First-principles data

According to HSE06-D3(BJ)//r²SCAN+rVV10, MoOCl4 adsorbed on OH-terminated amorphous TiO2 (4.1 OH nm⁻²) (1.46 nm² surface unit cell) (remark: not checked against measurements; one patch of a glass that a learned potential made) has an energy change on adsorption of the intact molecule (negative if bound) of -1.35 eV.
According to optB88-vdW//r²SCAN+rVV10, pyrrole adsorbed on amorphous SiO2 with a methylated surface, used as a model of SiOCH, having 2.8 Si-CH3 and 1.4 OH per square nanometer (1.45 nm² surface unit cell) (remark: not checked against measurements; one patch of a glass that a learned potential made; the slab may have a lower form) has an energy change on adsorption of the intact molecule (negative if bound) of -0.81 eV.
At the ωB97M-V//r²SCAN+rVV10 level, tricarbonyl(trimethylenemethane)ruthenium adsorbed on a full inhibitor layer of acetylacetone (enol) (bound by Hacac + OH* → C5H7O2* + H2O; 3.1 per nm²), less one molecule per cell, on amorphous Ta2O5 with 4.7 OH per nm² (1.27 nm² cell) (remark: not checked against measurements; one patch of a glass that a learned potential made; the slab has a lower form) shows an energy change on adsorption of the intact molecule (negative if bound) of -0.88 eV.
According to rev-vdW-DF2//r²SCAN+rVV10, bis(cyclopentadienyl)cobalt adsorbed on bare Co(0001) (0.84 nm² cell) (remark: this method missed its lab check on desorption; crowded by its periodic images; the adsorbed molecule has a nearly broken bond) has an energy change on adsorption of the intact molecule (negative if bound) of -1.42 eV.